DFT results

r2SCAN on HSE06 geometries predicts that B substituting for Si adjacent to C substituting for O in alpha-quartz silica (charge 0, spin 1/2, about C1 symmetry, nucleus: Si with 3 O at 1.62 to 1.63 Å and 1 C at 1.85 Å, 1.85 Å from the atom with the most spin) (remark: the isotropic part lacks core polarization) has a ²⁹Si isotropic hyperfine coupling constant of 58.8 MHz and an axial component b of the ²⁹Si hyperfine tensor (A∥ = a + 2b) of -3.40 MHz. r2SCAN with HSE06 band edges gives Al substituting for Zr in ZrO<sub>2</sub> (zirconia) (space group #29) (growth conditions chosen to minimise the dopant's formation energy, chemical potentials of -6.62 eV (Al) and -8.99 eV (Zr) referenced to the elements) (remark: not checked against measurements) an E<sub>f</sub>(q = +1, E<sub>F</sub> = E<sub>VBM</sub>) of 1.40 eV, an E<sub>f</sub>(q = 0, E<sub>F</sub> = E<sub>VBM</sub>) of 2.71 eV, an E<sub>f</sub>(q = -1, E<sub>F</sub> = E<sub>VBM</sub>) of 3.84 eV and an E<sub>form</sub> (E<sub>F</sub> at midgap) of 1.09 eV. r2SCAN+rVV10 gives the reaction Si-H* + AlMe2(OiPr) → Si-AlMe(OiPr)* + CH4 (ligand exchange on a hydrogen-ended surface) on (111)-oriented silicon with H termination (1 H per surface Si) (periodic cell with a 1.15 nm² cross section) a Δμ<sub>z</sub> per cell at the TS relative to the surface before reaction (z along the outward normal) of 0.22 e Å, a Hirshfeld net atomic charge of the reacting silicon in the activated complex of 0.00 e, a Hirshfeld net atomic charge of the reacting hydrogen in the activated complex of 0.00 e, a Hirshfeld net atomic charge of the reacting aluminum in the activated complex of 0.45 e, a Hirshfeld net atomic charge of the reacting carbon in the activated complex of -0.19 e and a Δμ<sub>z</sub> per cell (z outward, surface after the step minus surface before, any gaseous product removed) of 0.31 e Å. r2SCAN with semicore states gives an O atom (bonded to 2 In and 1 Ga at 1.84 to 2.11 Å) in amorphous In-Ga-Zn oxide (In:Ga:Zn = 1:3:2) (defect-free, quenched sample 2) (remark: such values missed their lab check; a learned potential made the glass) a NQCC C_Q for ¹⁷O of 5.26 MHz. r²SCAN gives a substrate-free layer, 0.77 nm thick, parallel to the (100) plane of Ir (iridium) (space group #225) (thickness: 4 atomic layers, top-side adsorbate: ordered H at 6.7 atoms/nm², temperature: 300 K, transport direction: [011]) (remark: not checked against measurements) a ballistic conductance per unit width G/W of 16.8 G₀/nm, a ballistic conductance per unit area of 1.69 ×10¹⁵ S/m², a ballistic conductance per unit area relative to bulk of 0.842, a conductivity relative to bulk at the same constant relaxation time of 0.533 and a ballistic conductance relative to the clean film along the same crystal direction of 0.760. RPBE//rev-vdW-DF2 predicts that the OCHNCH(O)CO adsorbate on Cu(111) (remark: the same calculation in rev-vdW-DF2 missed its lab check; some starts fell apart, so it may be short-lived) has a ΔE<sub>form</sub> (ref. H<sub>2</sub>O(g), CH<sub>4</sub>(g), NH<sub>3</sub>(g), H<sub>2</sub>(g)) of 8.06 eV. LDA gives perovskite-type SrHfO<sub>3</sub> ((001) epilayer, +3% equibiaxial strain, Pnma, pseudocubic axes chosen so that a ≤ b) (remark: the same calculation in PBEsol on the r2SCAN+rVV10 structure missed its lab check) an ε<sub>∞</sub> along a of 4.49, a high-frequency dielectric constant along b of 4.49 and an ε<sub>∞</sub> (E ∥ c) of 4.41. ωB97X-D3(BJ) gives gaseous B(allyl)Cl2⁻ (doublet, anion of: (allyl)dichloroborane) a net atomic charge of boron in the Hirshfeld scheme of 0.03 e, a Hirshfeld charge of the allyl group of -0.48 e, a minimum Hirshfeld atomic charge q(Cl) of -0.28 e, a highest net charge on an individual chlorine atom from Hirshfeld population analysis of -0.26 e, a Hirshfeld ρ<sub>s</sub>(B) of 0.05 and a Hirshfeld spin population on the allyl ligand of 0.92. r2SCAN+rVV10 gives the reaction Si-O + H2O → Si-OH + H-O of one molecule with one Si-O bond in glassy Al<sub>2</sub>SiO<sub>5</sub> (at one typical 1.66 Å bond of the attacked SiO4 unit, leaving O shared by 1 Si and 2 Al, its other bonds at 106° and 116° to this one) (remark: barely checked against measurements; a learned potential made the glass; other bonds change too; probably about 0.2 eV too low, to judge by coupled cluster on molecules; the search is unsure in glasses with a metal; the highest of 2 saddles; the attacked bond doesn't fully break; a higher saddle may lie on the way) a TS energy (relative to the isolated molecule and bare glass) of 1.20 eV. r2SCAN ΔSCF on r2SCAN+rVV10 geometries gives a surface Ru atom (bonded to 9 Ru, and to N of the adsorbate; level with the adsorbate-free surface's top heavy atom; one of 2 alike) beside the adsorbed product of the step NMe2* → MeN=CH2* + H* (earlier: NMe2 is adsorbed alone) on clean (0001) surface of ruthenium (adsorption density 0.99 nm⁻²) (remark: its lab check passed, but had no case like this; the product may have lower forms) a binding energy of the Ru 3d5/2 photoemission line (zero at the Fermi level, calibrated using one measured line) of 279.83 eV, a Ru 3d5/2 CLS relative to the substrate component of -0.17 eV, a Ru 3d5/2 XPS shift due to initial-state effects, measured from the substrate's own peak of -0.12 eV and a screening component of the substrate-referenced ruthenium 3d5/2 binding-energy shift of -0.05 eV. rev-vdW-DF2 gives SiH<sub>2</sub>N(CH<sub>3</sub>)<sub>2</sub> bound to the silicon-terminated (10-11) face of hexagonal-phase MoSi<sub>2</sub> (remark: this method missed its lab check; the surface itself rearranges; some starts fell apart, so it may be short-lived) a ΔE<sub>form</sub> (ref. CH<sub>4</sub>(g), NH<sub>3</sub>(g), SiH<sub>4</sub>(g), H<sub>2</sub>(g)) of 0.05 eV. rev-vdW-DF2 predicts that SiHF2 adsorbed on Si-terminated NiSi2(111) has a total net Bader charge summed over the adsorbate atoms of -0.07 e, a work function shift on adsorption at 1 adsorbate per 1.15 nm² of 0.30 eV and a highest harmonic wavenumber of the adsorbate of 2154 cm-1. LAK on r2SCAN geometries predicts that an O atom (bonded to 2 In, 1 Ga and 1 Zn; 3.84 Å from the defect) at interstitial H (charge +1; as a hydroxyl; nearest metals Ga at 2.4 Å, Zn at 2.5 Å, In at 2.7 Å, Ga at 2.8 Å and In at 3.1 Å) in non-crystalline InGaZnO<sub>4</sub> (remark: such values missed their lab check; a learned potential made the glass) has a NQCC C_Q for ¹⁷O of -3.21 MHz. r²SCAN predicts that an In atom (bonded to 5 O; 2.65 Å from the defect) at interstitial H (charge +1; as a hydroxyl; nearest metals Ga at 2.4 Å, In at 2.6 Å, In at 2.6 Å, Zn at 2.7 Å and Zn at 2.9 Å) in amorphous indium gallium zinc oxide with an atomic ratio of In:Ga:Zn = 1:3:6 (remark: such values missed their lab check, which had only other elements; a learned potential made the glass) has a ¹¹⁵In NQCC (C_Q) of 252 MHz and an asymmetry parameter η of the electric field gradient tensor of 0.62. a collision-limit estimate on ωB97M-V//PBE0-D3(BJ) with Lindemann falloff predicts that the gas-phase reaction Ti(CH3CH(CH3)O)4 → Ti(CH3CH(CH3)O)3 + CH3CH(CH3)O (remark: not checked against measurements) has a decadic logarithm of the maximum rate coefficient in s⁻¹ at 300 °C in 100 Pa of N<sub>2</sub> of -13.3. PBEsol on r2SCAN+rVV10 geometries gives a shorted capacitor of polar (Pca21) ZrO2 (001) between Pd(111) electrodes (8 cation planes thick, fcc Pd strained to fit the film, abrupt single-domain model, polarization counted from cubic fluorite) (remark: the same calculation in r2SCAN+rVV10 missed its lab check; the electrode is strained by up to 5.9%; includes any change in the interface's bonding) an n-type Schottky barrier for P away from the electrode relative to P toward it of -0.31 eV. r2SCAN-D4//ωB97X-D3(BJ) predicts that the gas-phase reaction e + TiClBr<sub>3</sub> → TiBr<sub>3</sub> + Cl⁺ + 2e (remark: not checked against measurements) has a thermochemical threshold at 0 K of 17.19 eV. r2SCAN on HSE06 geometries gives the O interstitial in GaN (gallium nitride) (charge -1, spin 1/2, about Cs symmetry, nucleus: Ga with 4 N at 1.95 to 1.99 Å, 4.31 Å from the atom with the most spin, mean of 2 alike) (remark: this charge is never the stable one; the isotropic part lacks core polarization; in a test radical the isotropic part was over 25% off the all-electron value) an isotropic hyperfine parameter a(⁶⁹Ga) of -8.93 MHz and an anisotropic part (A∥ − a<sub>iso</sub>)/2 of the ⁶⁹Ga hyperfine interaction of 0.95 MHz. optB88-vdW//rev-vdW-DF2 predicts that the reaction CHCHCH* → C2H2* + CH* on Mo(110) (remark: not checked against measurements) has a reaction energy relative to isolated adsorbed species, without coadsorbate interactions of -1.18 eV. r²SCAN gives Sn-alloyed polar Pca2₁ HfO<sub>2</sub> with Sn on 6.25% of cation sites ((111) film, +2% biaxial strain, one Hf<sub>30</sub>Sn<sub>2</sub>O<sub>64</sub> SQS) (remark: not checked against measurements) an average clamped static dielectric constant of 24.2, an out-of-plane static dielectric constant at fixed strain of 22.2, a one third of the trace of the optical dielectric tensor of 4.67, a static dielectric tensor component ε<sub>11</sub> at fixed strain, with 1 along the long axis a of 19.3, a low-frequency dielectric constant along [010], clamped cell of 26.5 and a low-frequency dielectric constant along [001], the polar axis, at constant strain of 26.8. ωB97X-D3(BJ) predicts that the transition state of the gas-phase ligand exchange Al(CH3CH(CH3)O)(CH3)2 + Si2H6 → AlH(CH3CH(CH3)O)(CH3) + CH3SiH2SiH3 (singlet path) has a breaking Al–C bond length of 2.08 angstrom, an Al–C Mayer BO (bond being broken) of 0.63, a breaking Si–H bond length of 1.70 angstrom, a Si–H Mayer BO (bond being broken) of 0.43, a r_Al–H (forming bond) of 1.66 angstrom and a MBO(Al···H) for the bond being formed of 0.47. HSE06 gives P on Ge's site next to a vacancy of Si in zinc-blende SiGe (space group F-43m) (an ordered alloy, charge -2, spin 1/2, about Cs symmetry, nucleus: Ge with 3 Si at 2.42 to 2.47 Å, with the most spin, mean of 2 alike) (remark: the isotropic part lacks core polarization) a ⁷³Ge A-tensor principal component with the smallest absolute value of -206 MHz, a ⁷³Ge hyperfine principal value A<sub>2</sub> (ordered by magnitude) of -208 MHz and a principal ⁷³Ge HFCC of greatest magnitude of -231 MHz. PBEsol (partly with r2SCAN force constants) + T-matrix and Boltzmann transport gives vanadium substituting for Si in 4H-silicon carbide (1×10²⁰ cm⁻³ defects of charge +1 on quasi-cubic Si sites of the 4H lattice, ignoring scattering by free carriers) (remark: the same calculation in r2SCAN missed its lab check on dopants that give free carriers; the defect's scattering is probably a little low; from a small supercell, whose images affect the defect strongly) an average phonon-defect scattering rate at 2 THz due to force-constant changes only of 0.18 ns⁻¹, an average phonon-defect scattering rate at 3 THz due to force-constant changes only of 0.88 ns⁻¹, an average phonon-defect scattering rate at 4 THz due to force-constant changes only of 2.7 ns⁻¹, an average phonon-defect scattering rate at 6 THz due to force-constant changes only of 14 ns⁻¹, an average phonon-defect scattering rate at 8 THz due to force-constant changes only of 57 ns⁻¹ and an average phonon-defect scattering rate at 12 THz due to force-constant changes only of 36 ns⁻¹. PBEsol on r2SCAN+rVV10 geometries predicts that a free-standing (001) film of 6 cation layers cut from monoclinic (P21/c) Hf0.5Zr0.5O2 (Hf and Zr in alternate planes, with 1 HCl taken up on each face per 27 Å² cell) (remark: not checked against measurements; sensitive to the arrangement of H) has an absolute difference in E<sub>vac</sub> between the top and bottom surfaces of 0.64 eV.